Crystal & Symmetry & measured & Functional & Result \\
\hline
PbGa₂PaBr₈ & P2/m & - & HSE & theoretical direct band gap 2.98 eV \\
K4Mg2PbSn & Amm2 & - & r²SCAN & theoretical direct band gap 0.52 eV; theoretical band gap with SOC 0.23 eV \\
Cs₂Pb₂Si₂O₇ & P3̄m1 & - & HSE & theoretical direct band gap 4.50 eV; theoretical band gap with SOC 4.37 eV; theoretical smallest same-k valence-to-conduction gap with SOC 4.42 eV \\
Pu₂Br₂F₃ & C2/m & - & HSE & theoretical direct band gap 1.54 eV \\
C₁₀H₉Cl₂N₃Zn & P1̄ & - & HSE & theoretical direct band gap 3.93 eV; theoretical band gap with SOC 3.89 eV \\
pyrite-type SnO2 & Pa-3 & SnO2 (P42/mnm): band gap 3.7 eV (n-type); SnO2 (phase not stated): band gap 3.6 eV (macroscopic bulk) & GW (G₀W₀@r2SCAN) & theoretical direct band gap 2.91 eV; VBM quasiparticle weight Z 0.76; quasiparticle renormalization factor Z at the CBM 0.83; theoretical band gap with SOC 2.81 eV; theoretical smallest same-k valence-to-conduction gap with SOC 2.91 eV \\
BaNpTiO₆ & P3̄1c & - & HSE & theoretical direct band gap 3.66 eV \\
Cs₂Pd₃(P₂O₇)₂ & Cmc2₁ & - & r²SCAN & theoretical direct band gap 1.94 eV \\
Rb₃AgPu₂S₆ & C2/m & - & r2SCAN+rVV10 & theoretical direct band gap 0.59 eV; theoretical band gap with SOC 0.50 eV \\
C₄H₄CdN₆S₄ & C2/c & - & HSE & theoretical direct band gap 3.74 eV; theoretical band gap with SOC 3.63 eV \\
Li₃In₃CrCl₈ & C2/m & - & r2SCAN+U & theoretical direct band gap 0.72 eV \\
PtInF₆ & P1̄ & - & HSE & theoretical direct band gap 2.81 eV \\
C13H12ClN3O3 & Cc & - & HSE & theoretical direct band gap 3.47 eV; theoretical band gap with SOC 3.30 eV \\
C11H13N5 & C2/c & - & r2SCAN+rVV10 & theoretical direct band gap 2.54 eV \\
CdSb & Pbca & band gap 0.48 eV (orthorhombic) & HSE & theoretical direct band gap 0.81 eV; theoretical band gap with SOC 0.50 eV; theoretical smallest same-k valence-to-conduction gap with SOC 0.78 eV \\
LaU₂O₆ & P2₁ & - & HSE & theoretical direct band gap 1.82 eV \\